Calculated properties

Al-substituted polar orthorhombic HfO2 with Al on 12.5% of cation sites and 3.12% of the O sites vacant to compensate it, (001) film, in-plane biaxial strain +2%, a single quasi-random Hf28Al4O62 configuration
functional: LDA
remark: not checked against measurements; a more distorted form of the stress-free polar phase is lower
computed band gap (counting any defect levels): 3.82 eV

interstitially incorporated Ti in amorphous Ru70Ta30, atom relaxed after insertion at the largest voids, unweighted mean over sites
functional: r²SCAN
remark: not checked against measurements; a learned potential made the glass
solution energy (against bulk Ti): -0.83 eV

bare ruthenium(0001), reaction MoO2Cl2 → MoO2Cl* + Cl* at a full inhibitor layer of pyridine (bound by pyridine → pyridine*; 2.5 per nm²), less one molecule per cell,, 1.57 nm² supercell, gas pressure 10 Pa
functional: transition-state theory on rev-vdW-DF2//r2SCAN+rVV10
remark: not checked against measurements; an upper limit; with estimated vibrations
log10 of the net rate per site in s⁻¹, ignoring competing reactions (250 °C): 4.2
log10 of the net rate per site in s⁻¹, ignoring competing reactions (400 °C): 4.2
log10 of the net rate per site in s⁻¹, ignoring competing reactions (550 °C): 4.1

perovskite (SrTiO3)_8 cell with Ga occupying 1 and Nb occupying 1 of the Ti positions, stress-free P1 cell, most stable ordering found, pseudocubic frame with a ≤ b ≤ c
functional: r2SCAN+rVV10
remark: not checked against measurements; the cell is polar, so this may be a frozen ferroelectric's response; omits the quantum motion that keeps real SrTiO3 non-polar; includes local shifts around the defects
ionic polarization from formal charges: 5.9 μC/cm²

cation-codoped polar orthorhombic ZrO2 containing Y (12.5% of cation sites) and Ta (12.5% of cation sites), σ = 0, Zr24Y4Ta4O64 SQS (one configuration), lowest path found for P reversal of 32 f.u., no constraint on the path
functional: HSE06 on r2SCAN+rVV10 geometries
computed band gap (at the transition state): 5.34 eV

5-layer stack of WSe2 in AbA CaC AbA BaB AcA stacking, site order: bottom to top, uppercase = anion
functional: rev-vdW-DF2
remark: not checked against measurements
lattice constant (fixed at the lone layer's): 3.299 Å
interlayer binding energy (per interface): 22.63 meV/Å²
electrostatic potential step (vacuum above minus below): -53.2 mV
out-of-plane 2D polarization (positive upward): -0.471 pC/m

a shorted capacitor of polar (Pca21) Hf0.5Zr0.5O2 (001) between Mo(110) electrodes, 8 cation planes thick, ordered alloy, bcc Mo strained to fit the film, abrupt single-domain model, polarization counted from cubic fluorite, with 1/2 O removed for each outermost cation at its top interface, at the bottom electrode
functional: RPBE on r2SCAN+rVV10 geometries
remark: the same calculation in r2SCAN+rVV10 missed its lab check; includes any change in the interface's bonding
change in the electron barrier on polarization switching (pointing away from the electrode minus toward it): 0.12 eV

the gas-phase dissociative electron attachment e⁻ + GaMe3(NH3) → GaMe2(NH3) + CH3⁻
functional: r2SCAN-D4//ωB97X-D3(BJ)
remark: not checked against measurements
thermochemical threshold energy at 0 K: 3.20 eV

ThSi2-type barium digermanide [I4_1/amd], geometry optimized at the r²SCAN level
functional: LAK
product ρλ of resistivity and mean free path (constant mean free path, along a): 27.7 ×10⁻¹⁶ Ω m²
product ρλ of resistivity and mean free path (constant mean free path, along c): 43.8 ×10⁻¹⁶ Ω m²
product ρλ of resistivity and mean free path (constant mean free path, from the conductivity's mean over directions): 31.6 ×10⁻¹⁶ Ω m²

amorphous Ta2O5 surface with an OH density of 4.7 nm⁻², dimethylbis(methylcyclopentadienyl)hafnium adsorbed, 1.27 nm² supercell, gas pressure 10 Pa
functional: transition-state theory on rev-vdW-DF2//r2SCAN+rVV10
remark: not checked against measurements; one patch of a glass that a learned potential made; the slab has a lower form
log10 of the equilibrium fractional coverage by the intact molecule, ignoring reactions (250 °C): -3.9

elemental silicon (Si), complex formed by substitutional Ga and substitutional Ge, charge -1, atom: Si with 3 Si at 2.34 to 2.35 Å and 1 Ga at 2.38 Å, 2.4 Å from the defect
functional: HSE06 ΔSCF on r2SCAN geometries
remark: such values missed their lab check; one k-point can split like atoms by about 0.3 eV; the frozen core may make Si's shifts 10 to 20% too large
core-level Si 2p binding-energy shift (relative to the perfect crystal): -0.74 eV

near-interface O vacancy in SiO2/Si3N4, 4.1 Å from interface 2 in a-SiO2, coordinated by 2 Si
functional: TASK
remark: one site in one model; includes a wider rearrangement of the stack; not converged with the cell's size; the same calculation in HSE06 missed its lab check
effective correlation energy U (charge -1): -0.22 eV

a free-standing (011) film of 8 cation layers cut from polar orthorhombic (Pca21) Hf0.5Zr0.5O2, polar axis c, Hf and Zr in alternate planes, at -3% biaxial strain, with 1 × (OH⁻ added on the positive face and H⁺ added on the negative face) per 35 Å² cell
functional: HSE06 on r2SCAN+rVV10 geometries
remark: this method missed its lab check; sensitive to the arrangement of H; the k-mesh can miss a band edge
ionisation energy (from the bulk band edge, polarization's positive face): 7.97 eV
ionisation energy (from the bulk band edge, polarization's negative face): 6.88 eV

reaction TiCl3(NH3)(g) + e⁻ → TiCl2(NH3)⁺(g) + Cl(g) + 2e⁻
functional: ωB97M-V//ωB97X-D3(BJ)
remark: not checked against measurements
thermochemical threshold energy at 0 K: 11.29 eV

4-atom Co cluster on clean beta-phase Si3N4(0001), unreacted with the surface
functional: HSE06+D3(BJ)//r2SCAN+rVV10
remark: the same calculation in r2SCAN+rVV10 missed its lab check; an atom lies within the surface; the program warned about an electronic state; the surface is metastable, as it has a lower form
energy of the heaped or upright form less the flat-lying form: 0.16 eV

pristine hexagonal La2O3(0001), surface O atom (bonded to H and 3 La; 0.4 Å above the adsorbate-free surface's top heavy atom) beside reacted acetic acid (split into C2H3O2 (on La) and H (on O)), coverage = 0.83/nm2
functional: r2SCAN on r2SCAN+rVV10 geometries
remark: other products may be lower; a little less sure, as it converged slowly
Bader charge of O (with the core hole, counting its charge): -0.84 e

gaseous CuCl(PH3)⁻, doublet, anion of: chloro(phosphine)copper
functional: ωB97X-D3(BJ)
zero-point energy: 0.645 eV
lowest harmonic wavenumber: 58 cm-1
highest harmonic wavenumber: 2495 cm-1

Al(Me-amd)(C2H5) adsorbed on Al/Ni-terminated NiAl(110), Me-amd: N,N'-dimethylacetamidinate
functional: rev-vdW-DF2
remark: this method missed its lab check
formation energy (against Al(s), CH4(g), NH3(g) and H2(g)): 3.18 eV

amorphous mixed oxide of indium, gallium and zinc in the atomic proportions 5:1:6, Zn atom (bonded to 4 O; to 5 O without the defect; 3.66 Å from the defect) at an O vacancy holding one H (charge -1; as H on metal; the missing O was bonded to 1 In, 1 Ga and 2 Zn; nearest metals Zn at 1.9 Å, Ga at 1.9 Å, In at 2.2 Å, Zn at 2.3 Å and Zn at 3.4 Å)
functional: HSE06 on r2SCAN geometries
remark: such values missed their lab check; a learned potential made the glass; it may ionize in a larger cell; metals trap two of the electrons, and in HSE06 such forms are almost never as stable as charge +1
quadrupole coupling C_Q of ⁶⁷Zn: 16.8 MHz

an O vacancy near the interface of amorphous Al2O3 on amorphous InGa3Zn2O8, 1.1 Å into the amorphous InGa3Zn2O8 from interface 1, at a site bonded to 2 Ga + 1 In
functional: HSE
remark: one site in one model
net spin moment (charge state +2): 0.00 μB
shortest distance across the vacancy, Ga-Ga (charge state +2): 3.66 Å

zincblende aluminum monophosphide, N on the P site, charge-neutral
functional: r²SCAN
distance from N to Al (the 4 nearest Al): 2.01 Å
stretching force constant between N and Al (the 4 nearest Al): 3.6 eV/Å²

sulfur at the Σ11 (332)[1-10] symmetric tilt boundary of body-centered cubic Mo, minimum-energy interstitial configuration, one solute per 0.93 nm²
functional: r²SCAN
remark: this method missed its lab check
segregation energy from a substitutional site in bulk Mo (negative if bound): -2.26 eV

gas-phase reaction HfCpCl3 + SiF(OH)(OSiH3)2 → Hf(OSiF(OSiH3)2)CpCl2 + HCl, second reactant: a molecular model of a silanol beside a fluoride; surface modeled: silica
functional: ωB97X-D3(BJ)
reaction entropy at 298 K and 1 bar: -60.2 J/(mol K)
zero-point contribution to the reaction enthalpy: -8.9 kJ/mol

gaseous NiCl2(C2H4)⁻, doublet, anion of: dichloro(ethylene)nickel
functional: ωB97X-D3(BJ)
Hirshfeld charge on the Ni atom: 0.05 e
Hirshfeld charge on each Cl atom: -0.48 e
Hirshfeld charge on the ethylene ligand: -0.09 e
Hirshfeld spin population on the Ni atom: 0.98
Hirshfeld spin population on each Cl atom: 0.04
Hirshfeld spin population on the ethylene ligand: -0.05